## Mo(CH2CHCHCH2)3 adsorbed on Mo(110) already carrying 1.7 CH2CHCHCH2 adsorbates per square nanometre, in-plane cell area 1.75 nm²
rev-vdW-DF2 results
Bader net charge Q_ads: -2.97 e
work-function difference between the surface with and without the adsorbate: -0.45 eV
top harmonic vibrational frequency of the adsorbed species: 3036 cm-1